First-principles data

At the r²SCAN level, Mg at the Σ5 (310)[001] symmetric tilt grain boundary in bcc W (substituting for W 2.1 Å from the boundary plane, one solute atom per 0.79 nm²) (remark: this method missed its lab check) shows a segregation energy from a substitutional site in bulk W (negative if bound) of -0.04 eV.